Calculated properties

RPBE on rescaled r2SCAN geometries predicts that a bromine interstitial defect in trinickel silicide (Pm-3m) (Br on the Si site with the host atom pushed off it, p(Br2) = 1 bar, assuming no compound formation) (remark: not checked against measurements; the small cell strains the interstitial, raising its energy) has a log10 of the solubility in Br atoms per host atom (100 °C) of -101.4, a log10 of the solubility in Br atoms per host atom (400 °C) of -57.8 and a log10 of the solubility in Br atoms per host atom (800 °C) of -37.6.